Computed values

compound & space group & method & result & measured \\
\hline
ScCuSe$_{2}$ & C2/m & DFT-HSE06 & computed band gap E$_{g}$ 1.47 eV & - \\
Al$_{3}$Mn & P4$_{2}$/mnm & DFT-r2SCAN & density 3.47 g cm⁻³; decomposition energy (negative if stable) 90 meV atom⁻¹; atomization energy per atom 3.63 eV atom⁻¹; density of states at the Fermi level 0.10 per eV per atom & Al3Mn (phase not stated): density = 3.896 g/cm³ (X-ray) \\